Calculations on Al$_{2}$HgTe$_{4}$ (No. 111) with DFT-LDA yield a formation enthalpy of -0.34 eV/atom.
Calculations on UO2H2 (R-3m) with r2SCAN meta-GGA (remark: doubtful: it includes the strain energy of another functional's geometry) yield a formation enthalpy of -1.62 eV/atom.
Calculations on In$_{5}$AgLa (No. 123) with r2SCAN meta-GGA yield a formation enthalpy of -0.36 eV/atom.
Calculations on NiCoCl$_{6}$ (No. 166) with BEEF-vdW (remark: doubtful: it includes the strain energy of another functional's geometry) yield a formation enthalpy of -0.61 eV/atom.
With r2SCAN+rVV10, we obtain for CSe$_{2}$ (No. 64) (remark: doubtful: it includes the strain energy of another functional's geometry) a formation enthalpy of 0.69 eV/atom.
Calculations on AlLuZnTe$_{4}$ (No. 82) with DFT (PBEsol) yield a formation enthalpy of -0.55 eV/atom.
With DFT (PBEsol), we obtain for a sheet of InC12 a formation enthalpy of 0.08 eV/atom.
Calculations on Bi$_{3}$Sc$_{4}$S (No. 65) with DFT (PBEsol) yield a formation enthalpy of -0.97 eV/atom.
With SevenNet-l3i5 (machine-learned potential), we obtain for KRuO3 (Pm-3m) a formation enthalpy of -1.13 eV/atom.
With DFT (PBEsol), we obtain for InZnCo$_{2}$Ir$_{2}$Hf$_{2}$ (No. 115) a formation enthalpy of -0.50 eV/atom.
Calculations on PtTi$_{2}$S$_{6}$ (No. 164) with HSE06+D3(BJ) yield a formation enthalpy of -1.20 eV/atom.
Calculations on InKS$_{2}$ (No. 5) with DFT-LDA (remark: doubtful: it includes the strain energy of another functional's geometry) yield a formation enthalpy of -0.92 eV/atom.
With DFT-LDA, we obtain for In$_{2}$SeS (No. 187) a formation enthalpy of -0.54 eV/atom.
Calculations on HgAgSbSe$_{2}$ (No. 11) with HSE06 hybrid DFT (remark: doubtful: it includes the strain energy of another functional's geometry) yield a formation enthalpy of -0.09 eV/atom.
Calculations on NiSi$_{2}$P$_{3}$ (No. 9) with DFT (PBEsol) yield a formation enthalpy of -0.28 eV/atom.
Calculations on PdMo (No. 166) with OFR2 yield a formation enthalpy of 0.10 eV/atom.